Simulation summary

a mean-field microkinetic model on r2SCAN+rVV10//rev-vdW-DF2 (worse than guessing on published processes) gives the thermal ALD cycle Ru(chd)(CO)$_{3}$ / purge / CH$_{3}$OH / purge for Ru on Ru(0001) (doses: 10 Pa for 2 s then 100 Pa for 10 s, with 5 s purges, chd: 1,3-cyclohexadiene) (remark: this model missed its lab check; the model has no sink for the precursor's carbon, so any that stays limits growth; unlimited, CVD-like growth from an endless supply of gas, with solid C favoured; not yet steady) a net Ru gain per ALD cycle at a substrate temperature of 100 °C of 0.16 atoms/nm².